- CoNi3Sn4 intermetallic (space group P2/m, monoclinic): LDA density of electronic states g(E) within roughly 0.2 eV on either side of the Fermi level 0.557 states/eV per atom
- barium lead tin oxide BaPbSn2O6 (space group P4/mmm, tetragonal): SevenNet-l3i5 (machine-learned potential) cell volume per atom 14 Å^3/atom
- Sb2Se3 (space group C2/m, monoclinic): PBE+D3(BJ) density 6.113 g/cc, mean nearest-neighbor separation 2.667 Å, unit cell dimension a 14.39 Å, lattice parameter b 3.962 Å, cell parameter along the c axis 9.190 Å, β (conventional cell) 94.81 ° [experimental value: Sb2Se3 (orthorhombic, Pnma): density 5.81 g/cm³]
- ZnP2O6 (space group Cc), -1% biaxial strain in the (001) plane: PBEsol first-shell O bond distance (max.) 1.616 Å, (001) out-of-plane strain 0.513 %
- CsBiF6 (space group R-3), +5.4% shear strain between [1-100] and [0001]: PET-MAD-S 1.6 (machine-learned potential) E_strain 0.404 meV per atom, σ_shear 0.172 GPa
- WNiP2 (space group P-3m1): PET-OMat-S (machine-learned potential) shear modulus (VRH average) 96.30 GPa, Young's modulus (Voigt–Reuss–Hill average) 246.2 GPa, C11 280.3 GPa, C12 129.8 GPa, C13 135.3 GPa, C33 308.0 GPa
- Sr2TiFeO6 (space group Fm-3m), +3% uniaxial strain along [110], other dimensions held: r2SCAN longitudinal stress in uniaxial tension (+) or compression (−) 3.984 GPa
- δ′-Ti2N (space group I41/amd), -3% biaxial strain in the (001) plane: PBEsol unit cell dimension a 3.983 Å, cell parameter along the c axis 8.927 Å, density 5.148 g/cc, mean nearest-neighbor separation 1.999 Å, min. N–1NN distance 1.999 Å, first-shell N bond distance (max.) 2.052 Å [experimental value: unstrained Ti2N (P42/mnm): density 4.913 g/cm³ (X-ray density); unstrained Ti2N (δ', I41/amd): a = 4.144, c = 8.787 Å]
- cobalt iridium silicide Co3Ir2Si10 (space group R-3m, rhombohedral): PBEsol unit cell dimension a 3.827 Å, cell parameter along the c axis 48.07 Å, density 6.881 g/cc, mean nearest-neighbor separation 2.300 Å, min. Ir–1NN distance 2.417 Å, first-shell Ir bond distance (max.) 2.521 Å
- VWO5 (space group I4mm): MACE-MPA-0 (machine-learned potential) cell volume per atom 17 Å^3/atom
- cesium lead chloride CsPbCl3 (space group R3m, rhombohedral): SevenNet-l3i5 (machine-learned potential) min. optical phonon freq. at Γ (imag. as negative) 21.44 cm⁻¹
- strontium gallium tantalum oxide Sr2GaTaO6 (space group I4/m, tetragonal), biaxial ε_∥ = -1%, (001) plane: PET-OMat-S+D3(BJ) (machine-learned potential) E_strain 1.990 meV per atom, mean biaxial stress (tension positive) -2.607 GPa